First-principles data

m-HfO2, interstitial Li atom next to substitutional Ti on the Hf site (Li_i–Ti_Hf), charge 0, spin 1/2, about C1 symmetry, nucleus: Hf with 7 O at 2.06 to 2.26 Å, 3.39 Å from the atom with the most spin / DD-PBE0 on HSE06 geometries (remark: hardly checked against measurements for such a metal; the isotropic part lacks core polarization) / A_iso(¹⁷⁷Hf): 5.79 MHz / axial part (A∥ − A_iso)/2 of the ¹⁷⁷Hf hyperfine tensor: 0.23 MHz